DFT results

pristine W(110), surface W atom (bonded to 2 H and 10 W, and to 2 C of the adsorbate; 0.2 Å above the adsorbate-free surface's top heavy atom) beside intact adsorbed (2,4-dimethylpentadienyl)(ethylcyclopentadienyl)ruthenium, areal coverage of 0.88 per square nanometer | r²SCAN+rVV10 (remark: partly dissociated, with a bond stretched by over 18%) | min. W-H bond distance 2.02 angstrom | distance from W to its farthest bonded H neighbor 2.11 angstrom | length of the shortest tungsten–tungsten bond 2.74 angstrom | max. W-W bond distance 3.23 angstrom | minimum substrate–adsorbate bond length d(W–C) 2.43 angstrom | maximum bond length r_max(W–C_ads) 2.51 angstrom